Task: estimate the SG4 result for the (11$\bar{2}$0) surface plane of barium gold copper arsenide (Ba$_{2}$AuCuAs$_{2}$) (P$\bar{6}$m2, No. 187) (11.0 Å slab).
Answer: ionization energy 3.21 eV

Q: What does HISS give for the (101) surface plane of iron silicide (Fe$_{8}$Si) (I4/mmm, No. 139) (6.2 Å slab)?
A: The work function is 3.87 eV.

Task: estimate the OFR2 result for a neutral v$_{\mathrm{F}}$ center (site 2 of 4) in gallium trifluoride (GaF$_{3}$) (Cmcm, No. 63) (24-site supercell, μ_Ga at the Ga-rich limit) (remark: doubtful: it includes the strain energy of another functional's geometry).
Answer: defect formation enthalpy ΔH$_{f}$ 1.91 eV

Task: estimate the DFT-r2SCAN result for a neutral v$_{\mathrm{Na}}$ center in RbNa$_{2}$Au$_{3}$Bi$_{2}$ intermetallic (R$\bar{3}$m, No. 166) (supercell of 32 atoms).
Answer: calculated max. energy gap near E$_{F}$ 0.372 eV and calculated HOMO-LUMO gap 0.000 eV

Q: What does MACE-MPA-0 (machine-learned potential) give for Sc$_{2}$Ni$_{3}$Sn$_{2}$ intermetallic (Cm, No. 8)?
A: The mean atomic volume is 17.1 Å³ per atom.

Task: estimate the DFT-r2SCAN result for Ir4SiGe (Pmn21).
Answer: mean atomic volume 13.9 Å³ per atom

Task: estimate the HSE12s result for the (100) surface of Rb2CrCl4 (I4/mmm) (9.9 Å film).
Answer: highest spin magnetic moment among all atomic sites 3.642 Bohr magnetons

Q: What does HSEsol give for a Pt$_{\mathrm{Pd}}$ center in ZrPdAl$_{5}$ intermetallic (P4/mmm, No. 123) (sublattice concentration 1/4)?
A: The DOS near E$_{F}$ (about ±0.4 eV) is 0.312 states/eV per atom.

Task: estimate the MS-B86bl result for a neutral Ti-on-Nb antisite in Hf2NbTi2C5 (R-3m) (40-atom cell, from the pure elements) (remark: doubtful: it includes the strain energy of another functional's geometry).
Answer: defect formation enthalpy ΔH$_{f}$ -0.56 eV

Task: estimate the N12 result for a neutral Nb$_{\mathrm{i}}$ center in niobium vanadium tungsten carbide (Nb$_{2}$VWC$_{3}$) (R3m, No. 160) (28-site supercell, all Δμ = 0 relative to the elemental phases) (remark: doubtful: it includes the strain energy of another functional's geometry).
Answer: defect formation enthalpy ΔH$_{f}$ 3.33 eV

Q: What does DFT-PBEsol give for Te substituting for Sb in Al3PAsSb (P3m1) (under +2.4% of biaxial strain in the (0001) plane (on the ordered crystal's own axes), 1 in 4)?
A: The lattice parameter along the a axis is 4.175 Å, the unit-cell parameter c is 9.821 Å, the average bond length at the dopant site (4 nearest neighbors) is 2.713 Å and the volume change per atom is -0.769 %.

Q: What does optB88-vdW give for a neutral Ti$_{\mathrm{i}}$ center in titanium tin sulfide (TiSn$_{3}$S$_{8}$) (R$\bar{3}$m, No. 166) (supercell of 24 atoms) (remark: doubtful)?
A: The net μ$_{spin}$ per cell is 0.001 Bohr magnetons and the highest spin magnetic moment among all atomic sites is 0.001 Bohr magnetons.